First-principles data

We ran PBE0-D3(BJ)/SMD//B3LYP-D4 on HF2⁻-induced Si–N scission of Si(OSiH3)2(NH2)-NHSiH3 (SiON cluster model) in water (3 further explicit waters, etchant at 1 mol/L, associative path) (remark: this method missed its lab check) and found that its ΔG(separated reactants → adduct IM3) at 25 °C is 11.5 kJ/mol, its ΔG_TS4 relative to the sum of the isolated reactants (H transfer, T = 25 °C) is 23.2 kJ/mol, its ΔG(INT4) vs. separated reactants (adduct, 25 °C) is 27.1 kJ/mol, its relative free energy ΔG of the Si–N bond-breaking transition state TS5 at 25 °C (separated reactants taken as zero) is 31.8 kJ/mol and its ΔG(separated reactants → product complex) at 25 °C is -33.4 kJ/mol.
We ran harmonic transition-state theory on optB88-vdW//rev-vdW-DF2 on the reaction Zn(C2H5)(acac)* → Zn(acac)* + C2H5* on Ni(111) (acac: acetylacetonate) (remark: the same calculation in rev-vdW-DF2 missed its lab check on barriers; no saddle, as the path falls straight to the products) and found that its lg(k_fwd/s⁻¹) at 200 °C is 7.9, its lg(k_fwd/s⁻¹) at 300 °C is 8.6, its lg(k_fwd/s⁻¹) at 400 °C is 9.1, its common logarithm of the rate constant of the back reaction in s⁻¹ per site, at 300 °C and unit coverages is 6.5 and its common logarithm of the reaction probability per molecule striking the surface from the gas at 300 °C is 0.0.
We ran RPBE+D4 on interfacial O in the Rh(111)/two-layer graphene coincidence supercell (one solute atom per 0.81 nm², matched at 13:16 surface cells, rotated by 13.9°, graphene strained by -1.6% and -1.6%) (remark: the same calculation in r2SCAN missed its lab check; an idealized interface, with no sites tried inside the graphene) and found that its Rice-Wang strengthening energy per solute atom (negative if embrittling) with the solute on the graphene fracture surface is 2.66 eV.
We ran rev-vdW-DF2//r2SCAN+rVV10 on the etch step *Ti + *OH + HBr(g) → *Ti-Br + H2O(g) (HBr turning OH into H2O; once the site has reacted with 1 HBr) on bare rutile-phase TiO2(110) slab (1.15 nm² cell) (remark: not checked against measurements; a better way to the gas may need less; sensitive to the slab's thickness) and found that its E_des of the gaseous product is 1.67 eV.
We ran transition-state theory on optB88-vdW//r2SCAN+rVV10 on the reaction Ru(EtCp)(dmpd) → Ru(dmpd)* + EtCp* (Ru(EtCp)(dmpd) = (2,4-dimethylpentadienyl)(ethylcyclopentadienyl)ruthenium) at a full inhibitor layer of butanethiol (bound by BuSH → C4H9S* + ½ H2; 5.6 per nm²), less one molecule per cell, on clean (100) surface of TiN (1.78 nm² cell, gas at 10 Pa) (remark: not checked against measurements; from a constrained structure, not a true saddle; its electronic state is in doubt; the reference layer relaxed to a lower form; with estimated vibrations) and found that its log10 k_fwd (k_fwd in s⁻¹, adsorbed reactant) at 250 °C is -47.5.
We ran rev-vdW-DF2 on chlorine adatom on CO-precovered rhodium (211) (5.6 × 10¹⁴ CO per cm²) (1.07 nm² cell) and found that its Bader charge on the adsorbate (net) is -0.32 e, its work function change upon adsorption, ΔΦ is -0.14 eV and its highest harmonic vibrational frequency of the adsorbate is 236 1/cm.
We ran ωB97M-V//ωB97X-D3(BJ) on the gas-phase dissociation TiCl3(NH2)⁺ → TiCl2(NH2)⁺ + Cl (remark: not checked against measurements) and found that its E_diss at 0 K is 2.18 eV.
We ran PBEsol on wurtzite Zn0.67Mg0.33O with Sr on 4.17% of the cation sites (stress-free, one quasi-random Zn30Mg16Sr2O48 cell) (remark: not checked against measurements) and found that its κ_⊥ (static, perpendicular to c, fixed strain) is 8.05 and its clamped static relative permittivity along the c axis is 9.24.
We ran PBEsol + Boltzmann transport with a constant mean free path on the Y-Ni-In compound YNiIn2 (space group Cmcm) (r2SCAN structure, axes a < c < b) (remark: the same calculation in r2SCAN missed its lab check) and found that its ordinary Hall coefficient R_0 at 295 K in a weak field parallel to a (negative for electron-like carriers) is 2.76 ×10⁻¹⁰ m³/C, its ordinary Hall coefficient for B ∥ b and ω_cτ ≪ 1 at 295 K (R_H < 0 for electrons) is 5.17 ×10⁻¹⁰ m³/C, its low-field ordinary Hall coefficient R_H at 295 K for B ∥ c is 3.09 ×10⁻¹⁰ m³/C and its orientationally averaged weak-field ordinary Hall coefficient at 295 K is 3.67 ×10⁻¹⁰ m³/C.
When the band of the Si-O stretch of OH bonded to Si (mixed with the torsion of OH bonded to Si; motion of the slab's own bonds; 2 modes per cell) at the reacting site after the step O-H* + Hf(NEtMe)4 → O-Hf(NEtMe)3* + HNEtMe on (101) surface of α-cristobalite SiO2 with 4.9 Q³ silanols/nm² (1.6 nm² cell) is calculated with r2SCAN+rVV10 (remark: the product may have lower forms), the average interatomic distance in the bonds that stretch is 1.607 Å, the interatomic force constant along the bond axis, from the Cartesian Hessian is 28.6 eV/Å² and the contribution of the assigned motion to the band is 38 %.
When an O atom (neighbours Ga at 1.81 Å (which has 5 O), Zn at 1.93 Å (4 O), Zn at 1.96 Å (4 O); 3.48 Å from the defect) at an O vacancy holding one H (charge +1; as H on metal; the missing O was bonded to 1 Ga and 3 Zn; nearest metals Ga at 1.9 Å, Zn at 2.1 Å, Zn at 2.7 Å, Zn at 3.3 Å and Zn at 3.4 Å) in low-density a-InGaZnO4 (ρ = 5.53 g/cm³) is calculated with HSE06 on r2SCAN geometries (remark: such values missed their lab check; a learned potential made the glass), the ¹⁷O C_Q is -3.75 MHz and the electric field gradient asymmetry parameter is 0.84.
When CNH2 adsorbed on the W(110) surface is calculated with r2SCAN+rVV10//rev-vdW-DF2 (remark: the same calculation in rev-vdW-DF2 missed its lab check), the formation energy taking CH4(g), NH3(g) and H2(g) as reference states is 0.22 eV.
We ran r2SCAN+rVV10 on wurtzite AlN with Sc on 50% of the cation sites ((0001) film at +2% biaxial strain, one quasi-random Al24Sc24N48 cell) and found that its density is 3.502 g/cc, its effective polar phonon frequency (⊥ c) is 577 1/cm and its effective polar phonon frequency for E ∥ c is 347 1/cm.
We ran scalar-relativistic ωB97M-V on a free pair of neutral nitrogen and chlorine atoms (lowest electronic state found, relative to the separate atoms) (remark: not checked against measurements) and found that its interaction energy at a separation of 0.35 Å is 820.8 eV, its interaction energy at a separation of 0.4 Å is 586.1 eV, its interaction energy at a separation of 0.45 Å is 433.4 eV, its interaction energy at a separation of 0.5 Å is 330.7 eV, its interaction energy at a separation of 0.6 Å is 205.5 eV and its interaction energy at a separation of 0.7 Å is 122.3 eV.
When RhSi (space group Pnma) ((111) top surface, current along [1-10], single crystal with fully diffuse surfaces) is calculated with r2SCAN + a Boltzmann size-effect model (remark: not checked against measurements; its bulk resistivity comes from a calculation that missed its lab check), the square-wire resistivity at 295 K and 5 nm linewidth is 447 uOhm cm, the square-wire resistivity at 295 K and 10 nm linewidth is 315 uOhm cm and the square-wire resistivity at 295 K and 20 nm linewidth is 250 uOhm cm.
When bis(cyclopentadienyl)dimethylhafnium adsorbed on β-Si3N4(0001) surface terminated with 6.0 OH nm⁻² and 6.0 NH nm⁻² (1.50 nm² cell) is calculated with r2SCAN+rVV10 (remark: not checked against measurements; the slab has a lower form), the ΔE_ads for the molecularly adsorbed state (negative = stable) is -0.70 eV.